Calculated properties

Calculations on CuPd2Pt (P4/mmm) with DFT-LDA yield a second-order elastic constant C13 of 214.6 GPa, a second-order elastic constant C33 of 299.7 GPa, a second-order elastic constant C44 of 103.1 GPa, a VRH Poisson's ratio of 0.364, a polycrystalline longitudinal sound velocity of 4.795 km s⁻¹ and a transverse elastic wave velocity in the polycrystal of 2.216 km s⁻¹.
With r2SCAN meta-GGA, we obtain for Cu2AgIr3 (P3m1) ((10-10) biaxial strain, ε = -0.5%) a density of states within about 0.2 eV of the Fermi energy of 0.794 states/eV per atom, a ΔE vs. the undeformed cell of 0.985 meV/atom and an average in-plane normal stress (+ tensile, − compressive) of -2.080 GPa.
Calculations on Sn2HfSiO8 (Pmmn) with DFT (PBEsol) yield an electron effective mass of 0.29 m_e.
With DFT (PBEsol), we obtain for Mg2SrBaSi2 (P4mm) (uniaxial strain ε = -3.6% along [100]) a density of states within about 0.2 eV of the Fermi energy of 0.108 states/eV per atom, a ΔE vs. the undeformed cell of 8.563 meV/atom and a σ_uniaxial (tensile > 0) of -2.903 GPa.